With WC, we obtain for AgTiCd4Li4 (P4/m) (remark: doubtful: it includes the strain energy of another functional's geometry) a ΔH_mix relative to Li2Cd2Ag (P4/m) and Li2Cd2Ti (P4/m) of 64.18 meV atom⁻¹.